With DFT-HSE06, we obtain for a nearest-neighbor Sr_Hf–Ta_Hf pair in monoclinic HfO2 (charge 0, spin 1/2, about C1 symmetry, nucleus: O with 2 Hf at 2.03 to 2.09 Å, 1 O at 2.08 Å and 1 Sr at 2.37 Å, with the most spin) a site-projected net spin of p character (PAW sphere) of 0.471 electrons. With DFT-HSE06, we obtain for the point defect Bi_Zr in monoclinic ZrO2 [P2_1/c] (charge 0, spin 1/2, about C1 symmetry, nucleus: O with 3 Zr at 2.13 to 2.26 Å and 1 Bi at 2.35 Å, 2.35 Å from the atom with the most spin) (remark: this charge is never the stable one) a site-projected net spin of p character (PAW sphere) of 0.049 electrons.